K<sub>2</sub>GaH<sub>5</sub> (P4/mmm) by DFT-HSE06 -> compression modulus 21 GPa
Sb<sub>2</sub>AlNAs<sub>2</sub> (P-3m1) by r2SCAN+D3(BJ) (remark: doubtful: it includes the strain energy of another functional's geometry) -> E<sub>form</sub> 0.30 eV atom⁻¹
Ca<sub>6</sub>SO<sub>2</sub>Br<sub>6</sub> (P-31m), constrained to the Ca<sub>6</sub>SO<sub>2</sub>Cl<sub>6</sub> lattice by HSE06+D3(BJ) -> average electron effective mass 0.62 m0
CaCoGe (P4/nmm), at a pressure of 6 GPa by r2SCAN+rVV10 -> DOS near E<sub>F</sub> (about ±0.2 eV) 0.548 states/eV per atom
Pb2Hf2ZrO8 (C2/m), at 5 GPa by DFT-r2SCAN (remark: doubtful) -> average electron effective mass 2.36 m0
Rb<sub>2</sub>Si<sub>2</sub>Se<sub>5</sub> (C2/c), under biaxial strain of -1.2% in the (001) plane by DFT-HSE06 -> calculated lowest direct bandgap 3.517 eV
Ni<sub>8</sub>Al (I4/mmm) by DFT-PBEsol -> E<sub>form</sub> -0.18 eV atom⁻¹
Cd2HgS3 (Cc) by DFT-PBEsol -> compression modulus 61 GPa
Mg<sub>3</sub>TaAu<sub>4</sub> (P4/mmm) by DFT-PBEsol -> single-crystal elastic constant C33 130.0 GPa, single-crystal elastic constant C44 76.69 GPa, Poisson's ratio (Hill) 0.334, polycrystalline P-wave velocity 3.683 km/s, transverse acoustic velocity v<sub>T</sub> in polycrystalline form 1.839 km/s, Θ<sub>D</sub> (elastic) 238.3 K
NiSeBr (C2/m) by TPSSh -> calculated lowest direct bandgap 0.638 eV
Ga<sub>2</sub>InP<sub>3</sub> (P3m1) by DFT-PBEsol -> V/N 21.8 Å^3/atom
Sc<sub>2</sub>Fe<sub>17</sub> (R-3m) by DFT-r2SCAN -> DOS near E<sub>F</sub> (about ±0.4 eV) 0.605 states/eV per atom, spin polarization ratio near the Fermi energy -28.85 %, maximum local spin moment 2.709 μ_B
D019 WCo3 (P63/mmc) by DFT-r2SCAN -> E<sub>form</sub> 0.08 eV atom⁻¹
CsK<sub>2</sub>TlCl<sub>4</sub> (P2/m), under biaxial strain of +1% in the (010) plane by DFT (LDA) -> hole effective mass (harmonic mean over directions) 1.397 m0, E<sub>strain</sub> 0.469 meV atom⁻¹, mean biaxial stress (tension positive) 0.368 GPa
ScNi<sub>4</sub>Zn (F-43m) by PBEsol+SOC -> DOS near E<sub>F</sub> (about ±0.2 eV) 0.629 states/eV per atom
BaCaHf2O6 (Fm-3m) by DFT-HSE06 -> calculated band gap E<sub>g</sub> 5.25 eV